Calculated properties

According to r²SCAN+rVV10, Sr3BiI3 in Pm-3m has a theoretical density of 4.76 g cm⁻³, an energy relative to the most stable decomposition products of -12 meV atom⁻¹ and a cohesion energy of 3.52 eV per atom. At the r2SCAN meta-GGA level, ZnP2Cl in P21/c shows a theoretical density of 3.08 g cm⁻³, an energy relative to the most stable decomposition products of 81 meV atom⁻¹ and a cohesion energy of 2.95 eV per atom. According to r²SCAN+rVV10, KIn3Cl4 in R3m has a theoretical density of 3.99 g cm⁻³, an energy relative to the most stable decomposition products of 66 meV atom⁻¹ and a cohesion energy of 3.05 eV per atom. At the HSEsol level, ordered Cu2ZnSn0.875Ge0.125Te0.875Se3S0.125 in Cm shows a theoretical density of 5.79 g cm⁻³ and an energy relative to the most stable decomposition products of 19 meV atom⁻¹. According to r2SCAN meta-GGA, Co16Ni13 in I-43m has a theoretical density of 9.02 g cm⁻³, an energy relative to the most stable decomposition products of 98 meV atom⁻¹, a cohesion energy of 4.62 eV per atom and a total DOS at the Fermi energy of 0.79 per eV per atom. At the r2SCAN meta-GGA level, Cs3Ta2As4O12I in R-3 shows a theoretical density of 4.88 g cm⁻³, an energy relative to the most stable decomposition products of 55 meV atom⁻¹ and a cohesion energy of 4.96 eV per atom. At the HSE06 hybrid DFT level, orthorhombic Sm2TiO5 shows a theoretical density of 6.27 g cm⁻³ and an energy relative to the most stable decomposition products of -35 meV atom⁻¹. At the r²SCAN0 level, Mg7Cd(TeO4)(SO4)7 in P1 shows a theoretical density of 3.47 g cm⁻³. At the r2SCAN meta-GGA level, Ta4Ni25 in I-43m shows a theoretical density of 11.03 g cm⁻³, an energy relative to the most stable decomposition products of 72 meV atom⁻¹, a cohesion energy of 5.22 eV per atom and a total DOS at the Fermi energy of 1.10 per eV per atom. According to r²SCAN+rVV10, Ba2Pt in P-3m1 has a theoretical density of 5.83 g cm⁻³, an energy relative to the most stable decomposition products of -18 meV atom⁻¹, a cohesion energy of 4.19 eV per atom and a total DOS at the Fermi energy of 0.44 per eV per atom. According to r2SCAN meta-GGA, Zr3C2Te in R-3m has a theoretical density of 7.17 g cm⁻³, an energy relative to the most stable decomposition products of 26 meV atom⁻¹, a cohesion energy of 6.77 eV per atom and a total DOS at the Fermi energy of 0.22 per eV per atom. According to r2SCAN meta-GGA, Zn2Ga2S5 in P1 has a theoretical density of 3.83 g cm⁻³, an energy relative to the most stable decomposition products of 35 meV atom⁻¹ and a cohesion energy of 3.48 eV per atom.